- Si, N–O complex ($\mathrm{N_{i}}$–$\mathrm{O_{i}}$), charge 0, spin 1/2, about Cs symmetry, nucleus: Si with 1 N at 1.75 Å and 3 Si at 2.32 to 2.42 Å, 2.72 Å from the atom with the most spin: r²SCAN on HSE06 geometries (remark: this charge is never the stable one) spin-up minus spin-down electron count in the atom's Voronoi cell 0.024 electrons
- sinoite (Si$_{2}$N$_{2}$O), O–vacancy complex ($\mathrm{O_{N}}$–$\mathrm{V_{N}}$), charge -1, spin 1/2, about C1 symmetry, nucleus: Si with 1 O at 1.68 Å, 2 N at 1.76 to 1.80 Å and 1 Si at 2.36 Å, 2.36 Å from the atom with the most spin: HSE06 spin-up minus spin-down electron count in the atom's Voronoi cell 0.211 electrons, s contribution to the site's PAW-sphere spin magnetisation 0.017 electrons, spin-up minus spin-down p occupation in the atom's PAW sphere 0.037 electrons, d contribution to the site's PAW-sphere spin magnetisation 0.018 electrons
- InGaZnO$_{4}$ in P2/m, Au-on-Ga substitution ($\mathrm{Au_{Ga}}$), Ga and Zn ordered in rows, charge +1, spin 1/2, about Cs symmetry, nucleus: In with 6 O at 2.13 to 2.23 Å, 4.85 Å from the atom with the most spin, mean of 2 alike: r²SCAN on HSE06 geometries spin-up minus spin-down electron count in the atom's Voronoi cell 0.000 electrons
- 4H-SiC, C vacancy ($\mathrm{V_{C}}$), 4H polytype, charge -1, spin 1/2, on the quasi-cubic site of C, about Cs symmetry, nucleus: C with 4 Si at 1.88 to 1.89 Å, 4.79 Å from the atom with the most spin, mean of 2 alike: r²SCAN on HSE06 geometries spin-up minus spin-down electron count in the atom's Voronoi cell 0.013 electrons
- baddeleyite-type HfO$_{2}$, Al–N complex ($\mathrm{Al_{Hf}}$–$\mathrm{N_{O}}$), charge +3, spin 1/2, on the O site with 3 Hf at a mean 2.08 Å, about C1 symmetry, nucleus: Hf with 7 O at 2.05 to 2.29 Å, 3.21 Å from the atom with the most spin: PBEsol on HSE06 geometries spin-up minus spin-down electron count in the atom's Voronoi cell 0.014 electrons
- hexagonal La$_{2}$O$_{3}$ in P$\bar{3}$m1, La vacancy ($\mathrm{V_{La}}$), charge 0, spin 1/2, about C1 symmetry, nucleus: La with 7 O at 2.27 to 2.93 Å, 4.74 Å from the atom with the most spin: HSE06 (remark: a lower, rearranged state exists; the state is in doubt) spin-up minus spin-down electron count in the atom's Voronoi cell 0.001 electrons
- low quartz (SiO$_{2}$), C–C complex ($\mathrm{C_{Si}}$–$\mathrm{C_{Si}}$), charge +1, spin 1/2, about C1 symmetry, nucleus: Si with 4 O at 1.61 Å, 3.53 Å from the atom with the most spin: r²SCAN on HSE06 geometries spin-up minus spin-down electron count in the atom's Voronoi cell 0.000 electrons
- beta-Si$_{3}$N$_{4}$, C in an interstitial position ($\mathrm{C_{i}}$), charge 0, spin 1, about Cs symmetry, nucleus: Si with 4 N at 1.73 to 1.74 Å, 5.25 Å from the atom with the most spin: r²SCAN on HSE06 geometries spin-up minus spin-down electron count in the atom's Voronoi cell 0.003 electrons